## aqueous-phase oxidation of the Ge-Ge bond of GeH2(OH)-GeH3 (Ge cluster model) by H2O2 + HCl, 1 mol dm⁻³ preassociated etchant, 3 further water molecules treated explicitly, oxidation in more than one elementary step
ωB97M-V/SMD//B3LYP-D4 results
remark: this method missed its lab check
electronic complexation energy (reactant complex minus separated reactants): -41.0 kJ/mol
electronic energy of formation of the first intermediate (adduct) from the isolated reactants: -39.9 kJ/mol
ΔE_elec of the H-transfer transition state TS2 vs. separated reactants: -25.7 kJ/mol
ΔEel(separated reactants → adduct IM2): -27.5 kJ/mol
ΔE_elec of the product complex vs. separated reactants: -432.6 kJ/mol

## 4H-SiC(000-1) surface with every top-layer C capped by one H, after 1.0 H per nm² are exchanged for Br, reaction H(surface) + HBr(g) → Br(surface) + H2(g), cell area 0.98 nm²
rev-vdW-DF2//r2SCAN+rVV10 results
remark: r2SCAN+rVV10 missed its lab check on metals; on the hexagonally stacked one of this polytype's two terraces
mean reaction energy between zero coverage and this coverage: 0.39 eV

## AlTi (#123), L1_0, uniaxial tensile stress along [110] with the remaining stress components relaxed to zero
r2SCAN results
remark: this method missed its lab check; in r2SCAN an instability sets in before the peak
ideal strength in tension (first peak of the true stress vs. strain curve): 10.9 GPa
normalised ideal strength σid/E: 0.065

## cubic AsB, point defect Cd_B
DD-RSH-CAM results
remark: not converged with the cell's size; this method missed its lab check on levels
spectral width of the emission at T = 300 K (e⁻ capture, initial q = 0): 0.26 eV

## surface reaction CHC(C)N_ads → CHCC_ads + N_ads on CoSi2(110), Co/Si termination
harmonic transition-state theory on RPBE//rev-vdW-DF2 results
log₁₀ of the forward rate constant kf (s⁻¹) at 200 °C: -0.5
log₁₀ of the forward rate constant kf (s⁻¹) at 300 °C: 2.0
log₁₀ of the forward rate constant kf (s⁻¹) at 400 °C: 3.7
base-10 logarithm of the per-site reverse rate constant in s⁻¹ at 300 °C and unit coverages: 7.8

## Mo/o-Hf0.5Zr0.5O2/Mo stack in short circuit ((001)-oriented Pca2_1 film, (110)-oriented metal), 8 cation planes thick, ordered alloy, bcc Mo strained to fit the film, abrupt single-domain model, polarization counted from cubic fluorite, with 1/2 H added for each outermost cation at its top interface, at the bottom electrode
LDA on r2SCAN+rVV10 geometries results
remark: the same calculation in r2SCAN+rVV10 missed its lab check; includes any change in the interface's bonding
switching-induced shift of the electron injection barrier (P away from minus toward the electrode): 0.13 eV

## reaction 1/2 [RhCl(CO)2]2(g) + 1/6 B2H6(g) → Rh(s) + 1/3 BCl3(g) + 2 CO(g) + 1/2 H2(g)
RPBE//rev-vdW-DF2 results
remark: this method missed its lab check, putting depositions too far uphill
Gibbs free energy change at 200 °C for gaseous reactants and products each at 1 bar: -0.26 eV

## gas-phase reaction of Rh(hfac)(CO)2 with HCOOH giving Rh(HCOO)(CO)2 and hexafluoroacetylacetone (enol form), Hhfac: hexafluoroacetylacetone (enol), hfac: hexafluoroacetylacetonate
r2SCAN-D4//ωB97X-D3(BJ) results
remark: the same calculation in ωB97M-V missed its lab check on activation energies; the saddle lies below the separated products; part of the path wasn't followed, so the barrier may be higher
activation enthalpy ΔH‡ at 298 K for the singlet pathway from isolated reactants: 9.9 kJ/mol